First-principles data

Compound & Case & Theory & Remark & Thermochemical threshold energy at 0 K [eV] \\
\hline
dissociative electron attachment to gas-phase BCl(NH$_{2}$) yielding Cl⁻ and B(NH$_{2}$) & - & B2GP-PLYP-D3(BJ)//ωB97X-D3(BJ) & not checked against measurements & 0.26 \\
gas-phase electron–C$_{2}$H$_{5}$Br collision process yielding the C$_{2}$H$_{5}$⁺ fragment ion, a neutral Br atom and 2 free electrons & parent molecule: bromoethane & CCSD(T)//ωB97X-D3(BJ) & - & 11.03 \\
the gas-phase ion-pair formation e⁻ + Si(OMe) → Si⁻ + OCH3⁺ (rearranged) + e⁻ & - & ωB97M-V//ωB97X-D3(BJ) & not checked against measurements & 10.44 \\
dissociative attachment of a free electron to CF$_{2}$Br$_{2}$ (gas phase, products CF$_{2}$Br⁻ and Br) & - & r2SCAN-D4//ωB97X-D3(BJ) & not checked against measurements & 0.52 \\
the gas-phase dissociative ionization e⁻ + SiH3(StBu) → SiH2(StBu) + H⁺ + 2 e⁻ & - & r2SCAN-D4//ωB97X-D3(BJ) & not checked against measurements & 17.17 \\
the gas-phase dissociative ionization e⁻ + InH(NH3) → In(NH3) + H⁺ + 2 e⁻ & - & ωB97M-V//ωB97X-D3(BJ) & not checked against measurements & 16.05 \\
gas-phase ion-pair formation e⁻ + TeHMe → TeH⁻ + CH3⁺ + e⁻ & - & PBE0-D3(BJ)//ωB97X-D3(BJ) & not checked against measurements & 10.21 \\
gas-phase ion-pair formation e⁻ + Ni(EtCp) → Ni⁺ + EtCp⁻ + e⁻ & - & r2SCAN-D4//ωB97X-D3(BJ) & not checked against measurements & 9.35 \\
Cl⁻ + SbFCl⁺ ion-pair channel of gas-phase SbFCl$_{2}$ under electron impact & - & CCSD(T)//ωB97X-D3(BJ) & not checked against measurements & 8.37 \\
production of SiH$_{3}$⁻ plus Ir(CO) by dissociative attachment of a free electron to vapor-phase Ir(SiH$_{3}$)(CO) & - & PBE0-D3(BJ)//ωB97X-D3(BJ) & not checked against measurements; includes a large, rough spin-orbit shift & 1.50 \\
dissociative attachment of a free electron to BOBr (gas phase, products BBr⁻ and O) & - & B2GP-PLYP-D3(BJ)//ωB97X-D3(BJ) & not checked against measurements & 8.18 \\
gas-phase dissociative ionization e⁻ + ZrCl(NMe2)2 → Zr(NMe2)2 + Cl⁺ + 2 e⁻ & - & PBE0-D3(BJ)//ωB97X-D3(BJ) & not checked against measurements; a ground state's spin is unsure & 18.43 \\
the gas-phase dissociative ionization e⁻ + TaCl(NH2) → Ta(NH2) + Cl⁺ + 2 e⁻ & - & PBE0-D3(BJ)//ωB97X-D3(BJ) & not checked against measurements; a ground state's spin is unsure & 17.97 \\
gas-phase electron–SbClBr$_{2}$ collision process yielding the SbClBr⁺ fragment ion, a neutral Br atom and 2 free electrons & - & B2GP-PLYP-D3(BJ)//ωB97X-D3(BJ) & not checked against measurements & 10.93 \\
gas-phase CF$_{3}$⁺ production via e⁻ + CF$_{3}$NF$_{2}$ → CF$_{3}$⁺ + NF$_{2}$ + 2e⁻ & parent molecule: pentafluoromethylamine & CCSD(T)//ωB97X-D3(BJ) & - & 11.77 \\
the gas-phase dissociative ionization e⁻ + InMe(NHMe) → In(NHMe)⁺ + CH3 + 2 e⁻ & - & r2SCAN-D4//ωB97X-D3(BJ) & not checked against measurements & 7.95 \\
gas-phase dissociative electron attachment e⁻ + GeH2(NMe2)2 → GeH(NMe2)2 + H⁻ & - & ωB97M-V//ωB97X-D3(BJ) & not checked against measurements & 2.64 \\
gas-phase dissociative ionization e⁻ + P(tBu) → P⁺ + tBu + 2 e⁻ & - & ωB97M-V//ωB97X-D3(BJ) & not checked against measurements & 12.68 \\
fragmentation of an isolated ZrCl(NH$_{2}$)$_{2}$ molecule into ZrCl(NH$_{2}$)⁻ and NH$_{2}$ upon electron attachment & - & CCSD(T)//ωB97X-D3(BJ) & not checked against measurements & 3.50 \\
gas-phase dissociative ionization e⁻ + dmae → (CH3)2NCH2CHO + H⁺ + 2 e⁻ & parent molecule: 2-dimethylaminoethoxyl radical & PBE0-D3(BJ)//ωB97X-D3(BJ) & not checked against measurements & 14.58 \\
the gas-phase dissociative electron attachment e⁻ + BMe2(OCH2CF3) → BMe(OCH2CF3)⁻ + CH3 & - & B2GP-PLYP-D3(BJ)//ωB97X-D3(BJ) & not checked against measurements & 3.88 \\
gas-phase dissociative ionization e⁻ + Sn(NHMe)(NEtMe) → Sn(NEtMe) + NHMe⁺ (rearranged) + 2 e⁻ & - & B2GP-PLYP-D3(BJ)//ωB97X-D3(BJ) & not checked against measurements & 8.86 \\
fragmentation of an isolated Ir(CO)$_{3}$ molecule into Ir(CO)$_{2}$⁻ and CO upon electron attachment & - & CCSD(T)//ωB97X-D3(BJ) & not checked against measurements & -0.83 \\
gas-phase dissociative electron attachment e⁻ + MoCl4(OEt) → MoCl4⁻ + OEt & - & PBE0-D3(BJ)//ωB97X-D3(BJ) & not checked against measurements; a structure keeps a stray imaginary mode & -0.53 \\
the gas-phase dissociative electron attachment e⁻ + ZrCl2(NH2) → ZrCl2⁻ + NH2 & - & CCSD(T)//ωB97X-D3(BJ) & not checked against measurements & 3.02 \\
the gas-phase ion-pair formation e⁻ + TiCl3(NH3) → TiCl2(NH3)⁺ + Cl⁻ + e⁻ & - & PBE0-D3(BJ)//ωB97X-D3(BJ) & not checked against measurements & 7.72 \\
gas-phase electron–(CH$_{2}$SiH$_{3}$)$_{2}$ collision process yielding the SiH$_{3}$CH$_{2}$CH$_{2}$SiH$_{2}$⁺ fragment ion, a neutral H atom and 2 free electrons & parent molecule: 1,4-disilabutane & PBE0-D3(BJ)//ωB97X-D3(BJ) & not checked against measurements & 9.97 \\
gas-phase ion-pair formation e⁻ + AlMeCl → AlCl⁺ + CH3⁻ + e⁻ & - & r2SCAN-D4//ωB97X-D3(BJ) & not checked against measurements & 10.70 \\
gas-phase dissociative electron attachment e⁻ + i-C3F7I → i-C3F7⁻ + I & parent molecule: heptafluoro-2-iodopropane & PBE0-D3(BJ)//ωB97X-D3(BJ) & not checked against measurements & -0.32 \\
gas-phase dissociative electron attachment e⁻ + AlH(OiPr) → AlH⁻ + OiPr & - & PBE0-D3(BJ)//ωB97X-D3(BJ) & not checked against measurements & 3.13 \\
the gas-phase dissociative electron attachment e⁻ + InMe2(NCO) → InMe(NCO)⁻ + CH3 & - & CCSD(T)//ωB97X-D3(BJ) & not checked against measurements & 0.37 \\
the gas-phase ion-pair formation e⁻ + SnCl2(OtBu) → SnCl(OtBu)⁺ + Cl⁻ + e⁻ & - & ωB97M-V//ωB97X-D3(BJ) & not checked against measurements & 7.21 \\